Calculated properties

Within r2SCAN with spin–orbit coupling, PBr7 (space group #62) is found to have a r2SCAN gap with the coupling of 1.65 eV. Hf3Ni4Si4 (space group #71) was studied in r2SCAN meta-GGA, where its bulk modulus equals 189 GPa. CsCu2F7 (space group #15) was studied in r2SCAN with spin–orbit coupling, where its valence spin splitting equals 0.00 meV, its valence spin splitting coefficient α equals 0.00 eV Å, its conduction spin splitting equals 0.00 meV and its conduction spin splitting coefficient α equals 0.00 eV Å. Within r2SCAN meta-GGA, FePd2Pt2 (space group #139) is found to have a largest spin moment within a sphere of 3.36 μB.